Computed values

ωB97X-D3(BJ) run on the gas-phase ligand exchange ReCl5 + Al(CH3)3 → Re(CH3)Cl4 + Al(CH3)2Cl finished: Re-C distance (new bond in the first product) = 2.05 Å, Re-C Mayer bond order (new bond in the first product) = 1.10, Hirshfeld charge on the Re in the first product = 0.47 e, Al-Cl distance (new bond in the second product) = 2.11 Å, Al-Cl Mayer bond order (new bond in the second product) = 1.14, Hirshfeld charge on the Al in the second product = 0.58 e
BEEF-vdW on rev-vdW-DF2 geometries run on hexagonal 4H-SiC(0001) with one OH per top-layer Si, ordered monolayer of the silanetriol C4H12O3Si (O-H* + R-Si(OH)3 → O-Si(OH)2R* + H2O, R = butyl), 3.49 molecules per nm², 2 per cell (remark: not checked against measurements; on the hexagonally stacked one of this polytype's two terraces; the silanes aren't cross-linked) finished: reaction energy per molecule (from the uncoated surface and the gas, negative if favourable) = -0.24 eV